PET-MAD-S 1.6 (machine-learned potential) predicts that a sheet of Sc2SeTe2 (uniaxial ΔL/L_0 = +1% along the in-plane direction orthogonal to a shortest lattice vector) has an energy relative to the unstrained cell of 0.634 meV/atom and a uniaxial stress, positive in tension of 0.710 N/m.

PBE gives rhombohedral Al2PBi [R-3m] (+1.2% (0001) biaxial strain) (remark: doubtful: it includes the strain energy of another functional's geometry) an energy relative to the unstrained cell of -1.086 meV/atom.

SevenNet-l3i5 (machine-learned potential) predicts that antifluorite Li2Se (+1% (110) biaxial strain) has an energy relative to the unstrained cell of 0.830 meV/atom and a mean in-plane stress, positive in tension of 0.707 GPa.

MACE-MPA-0 (machine-learned potential) gives Cu2ZnSnS4 [I-42m] (+2.4% biaxial strain in the (100) plane, other dimensions held) an energy relative to the unstrained cell of 9.535 meV/atom and a mean in-plane stress, positive in tension of 2.965 GPa.

GFN1-xTB (tight binding) predicts that rhombohedral GaAlP2 (gallium aluminum phosphide) [R3m] (shear strain of +1.2% between the [0001] and [1-100] directions) has an energy relative to the unstrained cell of 0.314 meV/atom and a shear stress of 0.363 GPa.

PBE+D3 predicts that c-BP ([111] axis strained uniaxially by -1.5%) has an energy relative to the unstrained cell of 3.291 meV/atom and a uniaxial stress, positive in tension of -6.000 GPa.

MACE-MPA-0 (machine-learned potential) predicts that YAl3O6 [R3] (-2.4% uniaxial strain along [0001]) has an energy relative to the unstrained cell of 4.759 meV/atom and a uniaxial stress, positive in tension of -6.431 GPa.

PBE+D3(BJ) predicts that trigonal Bi3Te2Se [P3m1] (-1.6% (0001) biaxial strain) has an energy relative to the unstrained cell of 3.566 meV/atom and a mean in-plane stress, positive in tension of -1.125 GPa.

PBEsol predicts that rhombohedral MgZnO2 (magnesium zinc oxide) [R3m] (biaxially strained by +2.4% in the (0001) plane, cell otherwise fixed) has an energy relative to the unstrained cell of 12.37 meV/atom and a mean in-plane stress, positive in tension of 6.930 GPa.

PET-OMAD-S (machine-learned potential) predicts that anti-Ruddlesden-Popper Sr4P2O [I4/mmm] (+4.5% biaxial strain in the (001) plane, other dimensions held) has an energy relative to the unstrained cell of 38.42 meV/atom and a mean in-plane stress, positive in tension of 4.756 GPa.

SevenNet-0 (machine-learned potential) gives monoclinic LaYTa2O8 (lanthanum yttrium tantalum oxide) [C2] (+1.5% (001) biaxial strain) an energy relative to the unstrained cell of 3.139 meV/atom and a mean in-plane stress, positive in tension of 2.376 GPa.

PBEsol gives orthorhombic Ge3Si3N8 [Imm2] (-2.25% (001) biaxial strain) (remark: doubtful) an energy relative to the unstrained cell of 15.95 meV/atom.

MACE-MPA-0 (machine-learned potential) gives hexagonal K5AgS3 (potassium silver sulfide) [P-62m] (-1.5% (0001) biaxial strain) an energy relative to the unstrained cell of 2.902 meV/atom and a mean in-plane stress, positive in tension of -0.971 GPa.

PET-MAD-S 1.6 (machine-learned potential) predicts that InGaSeTe [Fmmm] (+0.75% biaxial strain in the (001) plane) has an energy relative to the unstrained cell of 0.502 meV/atom and a mean in-plane stress, positive in tension of 0.371 GPa.

PET-OMAD-S (machine-learned potential) predicts that Zn2BiNbN4 [Pm] (+0.75% biaxial strain in the (010) plane) has an energy relative to the unstrained cell of 1.128 meV/atom and a mean in-plane stress, positive in tension of 1.769 GPa.

PET-OMAD-S (machine-learned potential) predicts that tetragonal Rb3TiF7 (rubidium titanium fluoride) [P4/mbm] ([100] axis strained uniaxially by -0.5%) has an energy relative to the unstrained cell of 0.023 meV/atom and a uniaxial stress, positive in tension of -0.083 GPa.

PET-OMat-S (machine-learned potential) gives a sheet of VSnSe4 (vanadium tin selenide) (uniaxial strain of -2% parallel to the shortest primitive vector) an energy relative to the unstrained cell of 2.194 meV/atom and a uniaxial stress, positive in tension of -0.895 N/m.

Tersoff (force field) predicts that GeSi4 [R3m] (+1% uniaxial strain along [0001]) has an energy relative to the unstrained cell of 1.056 meV/atom and a uniaxial stress, positive in tension of 1.646 GPa.

CHGNet 0.3.0 (machine-learned potential) predicts that Mn2SeSO8 [Amm2] (+2% biaxial strain in the (001) plane, other dimensions held) has an energy relative to the unstrained cell of 3.400 meV/atom and a mean in-plane stress, positive in tension of 1.988 GPa.

PBE predicts that cubic Sr2MgIrO6 (strontium magnesium iridium oxide) [Fm-3m] (-3.6% (001) biaxial strain) (remark: not the ground state; doubtful) has an energy relative to the unstrained cell of 29.16 meV/atom.

rev-vdW-DF2 gives trigonal Ge2As2Te5 [P-3m1] (biaxially strained by +2.4% in the (0001) plane, cell otherwise fixed) an energy relative to the unstrained cell of 11.13 meV/atom and a mean in-plane stress, positive in tension of 2.523 GPa.

PBEsol predicts that TiO2 [P3221] (-0.8% uniaxial strain along [1-100]) has an energy relative to the unstrained cell of 0.234 meV/atom and a uniaxial stress, positive in tension of -0.396 GPa.

PBEsol predicts that rhombohedral In2GaAl2N5 (indium gallium aluminum nitride) [R3m] (-1.2% (0001) biaxial strain) has an energy relative to the unstrained cell of 4.208 meV/atom and a mean in-plane stress, positive in tension of -4.375 GPa.

MACE-MPA-0 (machine-learned potential) gives tetragonal NbP (niobium phosphide) [I41md] (-3% (001) biaxial strain) an energy relative to the unstrained cell of 38.48 meV/atom and a mean in-plane stress, positive in tension of -13.80 GPa.